{"compound": "diamond-cubic Ge", "space_group": "Fd-3m", "system": "Sb on Ge's site next to a vacancy of Ge, at the measured lattice, charge -2, spin 1/2, about Cs symmetry, nucleus: Ge with 4 Ge at 2.45 to 2.46 Å, 4.28 Å from the atom with the most spin, mean of 2 alike", "method": "r2SCAN on HSE06 geometries", "remark": "probably depends on the cell's size", "net spin on the atom (in its Voronoi cell) [electrons]": 0.018}